Simulation summary

[r2SCAN+rVV10 + spin-orbit coupling] F_S in free-standing monolayer 2H-WS2 (remark: such values missed their lab check): ε(+1/0) − Ev = 0.75 eV, donor ionization energy (+1/0) = 0.96 eV, (+1/0) transition level referenced to vacuum = -4.97 eV, acceptor ionization energy (0/-1) = 1.79 eV, Ec − ε(0/-1) = -0.08 eV, (0/-1) transition level referenced to vacuum = -3.93 eV
[r2SCAN] germanium (Ge), vacancy, total spin moment of 1 μB in the -3 charge state and 0 μB in the -4 charge state (remark: one charge would lose its carrier to a band; depends on the cell's size; this method missed its lab check): ε(-3/-4) − Ev = 0.62 eV, Ec − ε(-3/-4) = -0.17 eV
[r2SCAN+rVV10 + spin-orbit coupling] W adatom on free-standing monolayer 2H-MoS2 (remark: the same atoms are lower as another defect; such values missed their lab check): acceptor ionization energy (0/-1) = 1.70 eV, Ec − ε(0/-1) = 0.03 eV, (0/-1) transition level referenced to vacuum = -4.43 eV
[DD-r2SCAN] gallium nitride (GaN), Na dopant on a Ga site, energetically preferred configuration in each charge state (remark: not checked against measurements): acceptor ionization energy (0/-1) = 1.16 eV, pressure dependence of the (0/-1) level above EV, d(ET − EV)/dP = -3 meV/GPa, linear pressure coefficient of E_CBM − ε(0/-1) = 40 meV/GPa
[dielectric-dependent range-separated hybrid r2SCAN] Be_B defect in a freestanding h-BN monolayer (remark: such values missed their lab check): acceptor ionization energy (0/-1) = 2.39 eV, (0/-1) transition level referenced to vacuum = -5.46 eV
[DD-r2SCAN] silicon (Si), pair made of C on a lattice site and As on a lattice site, energetically preferred configuration in each charge state (remark: the pair may not be bound): ε(+1/0) − Ev = 0.50 eV, pressure dependence of the (+1/0) level above EV, d(ET − EV)/dP = 32 meV/GPa, linear pressure coefficient of E_CBM − ε(+1/0) = -49 meV/GPa
[G₀W₀@r2SCAN + r2SCAN relaxation energies] diamond (carbon), Mo on a lattice site (remark: less sure for a partly filled d or f shell; a charge may not be stable; an unsure finite-size correction; the host's gap may be too narrow; not converged with the cell's size; not checked against measurements): ε(+2/+1) − Ev = 0.34 eV
[r2SCAN+rVV10] N on As's site in free-standing monolayer arsenene (buckled honeycomb) (remark: depends on the cell's size; such values missed their lab check): acceptor ionization energy (0/-1) = 2.09 eV, Ec − ε(0/-1) = -0.17 eV, (0/-1) transition level referenced to vacuum = -3.58 eV
[r2SCAN with HSE06 band edges] ZnInGaO4 (space group R3m), interstitial Mn (remark: a lower state may be missing; less sure for a partly filled d or f shell; an unsure finite-size correction; the host's gap may be too narrow; the guest may have taken a host atom's site): ε(+4/+3) − Ev = 0.45 eV, Ec − ε(+4/+3) = 2.57 eV, ε(+3/+2) − Ev = 1.86 eV, Ec − ε(+3/+2) = 1.16 eV
[HSE06] monoclinic hafnium oxide (space group P2_1/c), W interstitial (remark: a lower state may be missing; spin-orbit coupling matters here, and is left out; less sure for a partly filled d or f shell; the host's gap may be too narrow; this method missed its lab check): ε(+5/+4) − Ev = 1.87 eV, Ec − ε(+5/+4) = 3.81 eV, ε(+4/+3) − Ev = 2.30 eV, Ec − ε(+4/+3) = 3.38 eV, ε(+3/+2) − Ev = 3.14 eV, Ec − ε(+3/+2) = 2.54 eV
[DD-RSH-CAM] HZO (HfZrO4) (space group Cmmm), Er dopant on a Hf site (remark: a lower state may be missing; the carriers may be the host's own; a charge may not be stable; this method missed its lab check; 4f levels left out): ε(+1/0) − Ev = 0.80 eV, donor ionization energy (+1/0) = 5.65 eV
[HSE06] β-silicon nitride, Pt dopant on a Si site, energetically preferred configuration in each charge state (remark: not checked against measurements): acceptor ionization energy (0/-1) = 2.07 eV, pressure dependence of the (0/-1) level above EV, d(ET − EV)/dP = 13 meV/GPa, linear pressure coefficient of E_CBM − ε(0/-1) = 1 meV/GPa
[DD-PBE0 on r2SCAN geometries] an extra Al atom in hydrogenated amorphous silicon carbonitride (SiCN:H) with 39% H, mean over cells' lowest sites (remark: not checked against measurements; the glass is a bond-switching model): ε(+3/+1) − Ev = 0.88 eV
[r2SCAN] low quartz (silica), pair made of a missing O atom and an As dopant on a Si site, net spin moment: 1 μB for charge +2, 0 μB for charge +1, metastable defect configuration for charge +1 (remark: it has rearranged away from the named sites; an unsure charge correction; this method missed its lab check): ε(+2/+1) − Ev = 0.26 eV, Ec − ε(+2/+1) = 6.35 eV
[HISS] aluminum nitride (AlN), pair made of a missing Al atom and an Y dopant on an Al site, net spin moment: 1 μB for charge -2, 0 μB for charge -3, metastable defect configuration for charge -3 (remark: this method missed its lab check): ε(-2/-3) − Ev = 3.38 eV, Ec − ε(-2/-3) = 3.24 eV
[r2SCAN] sinoite (disilicon dinitride oxide), Cr dopant on a Si site, energetically preferred configuration in each charge state (remark: not checked against measurements): acceptor ionization energy (0/-1) = 2.99 eV, pressure dependence of the (0/-1) level above EV, d(ET − EV)/dP = 36 meV/GPa, linear pressure coefficient of E_CBM − ε(0/-1) = 30 meV/GPa
[DD-RSH-CAM + a hydrogenic model with r2SCAN's band mass] alpha-gallium oxide (space group R-3c), H interstitial (remark: the host's gap may be too wide; this method missed its lab check): ε(+1/0) − Ev = 5.89 eV, donor ionization energy (+1/0) = 0.02 eV
[r2SCAN with HSE06 band edges + a hydrogenic model with r2SCAN's band mass] cuprite cuprous oxide, Ca dopant on a Cu site (remark: spin-orbit coupling matters here, and is left out; this method missed its lab check): ε(+1/0) − Ev = 1.88 eV, donor ionization energy (+1/0) = 0.15 eV
[HSE06] CO on Se's site in free-standing monolayer 2H-MoSe2 (remark: the defect holds the carrier little better than the perfect sheet does; such values missed their lab check): ε(-1/-2) − Ev = 2.33 eV, Ec − ε(-1/-2) = -0.35 eV, (-1/-2) transition level referenced to vacuum = -3.39 eV
[PBEsol on r2SCAN geometries] an extra Cu atom in amorphous GeO2, mean over cells' lowest sites (remark: not checked against measurements; a learned potential made the glass): ε(+2/+1) − Ev = 0.69 eV, ε(+1/-1) − Ev = 2.78 eV
[DD-RSH-CAM] wurtzite cadmium sulfide (space group P6_3mc), As dopant on a S site (remark: an unsure finite-size correction; this method missed its lab check): ε(+5/+3) − Ev = 0.48 eV, Ec − ε(+5/+3) = 2.33 eV
[r2SCAN with HSE06 band edges] ferroelectric lithium niobate, S dopant on an O site (remark: an unsure finite-size correction; the host's gap is unsure): ε(+6/+2) − Ev = 2.39 eV, Ec − ε(+6/+2) = 2.64 eV
[r2SCAN with HSE06 band edges + a hydrogenic model with r2SCAN's band mass] zinc-blende GaAs (space group F-43m), I on As's site (remark: spin-orbit coupling matters here, and is left out): ε(+2/+1) − Ev = 1.33 eV, Ec − ε(+2/+1) = 0.02 eV, ε(+1/0) − Ev = 1.35 eV, donor ionization energy (+1/0) = 0.01 eV
[r2SCAN+rVV10 with HSE06 band edges + a hydrogenic model with r2SCAN's band mass] rhombohedral antimony telluride, Ge dopant on a Sb site (remark: an unsure finite-size correction; spin-orbit coupling matters here, and is left out; this method missed its lab check): acceptor ionization energy (0/-1) = 0.00 eV, Ec − ε(0/-1) = 0.43 eV
[r2SCAN with HSE06 band edges] 4H-SiC (space group P63mc), Cd on C's site, on the 2b site with 4 Si neighbours at a mean 1.88 Å (remark: an unsure finite-size correction; the host's gap may be too narrow): ε(+4/+3) − Ev = 0.54 eV, Ec − ε(+4/+3) = 2.60 eV, ε(+3/+2) − Ev = 1.09 eV, Ec − ε(+3/+2) = 2.04 eV
[HSE06 on r2SCAN geometries] Ru interstitial in a-Nb2O5, ensemble mean over amorphous models, lowest-energy site in each (remark: not checked against measurements; a learned potential made the glass): ε(+4/+3) − Ev = 2.00 eV, ε(+3/+2) − Ev = 2.41 eV
[DD-RSH-CAM] alpha-alumina, Ru dopant on an Al site (remark: less sure for a partly filled d or f shell; an unsure finite-size correction; the host's gap may be too wide): ε(-2/-5) − Ev = 9.22 eV, Ec − ε(-2/-5) = 0.76 eV
[HSE06] cubic boron arsenide, Co dopant on a B site (remark: less sure for a partly filled d or f shell; this method missed its lab check): acceptor ionization energy (0/-1) = 0.54 eV, Ec − ε(0/-1) = 1.28 eV
[DD-PBE0 on r2SCAN geometries] an extra Al atom in organosilicate glass (SiCOH) with one methyl group to three Si, mean over cells' lowest sites (remark: not checked against measurements; the glass is a bond-switching model): ε(+2/+1) − Ev = 3.01 eV, ε(+1/0) − Ev = 7.10 eV
[HSE06] rutile titanium dioxide, Pt interstitial (remark: a lower state may be missing; spin-orbit coupling matters here, and is left out; less sure for a partly filled d or f shell; the host's gap is unsure; this method missed its lab check): ε(+4/+2) − Ev = 2.50 eV, Ec − ε(+4/+2) = 0.91 eV
[HSE06] Cl-on-Zr defect in suspended monolayer β-ZrNCl (remark: the same atoms are lower as another defect; such values missed their lab check): ε(+1/0) − Ev = 0.78 eV, donor ionization energy (+1/0) = 2.12 eV, (+1/0) transition level referenced to vacuum = -6.65 eV, acceptor ionization energy (0/-1) = 1.21 eV, Ec − ε(0/-1) = 1.68 eV, (0/-1) transition level referenced to vacuum = -6.22 eV
[DD-RSH-CAM] aluminum antimonide (AlSb), H dopant on a Sb site (remark: spin-orbit coupling matters here, and is left out): ε(+2/0) − Ev = 0.47 eV, Ec − ε(+2/0) = 1.32 eV, ε(0/-2) − Ev = 0.98 eV, Ec − ε(0/-2) = 0.81 eV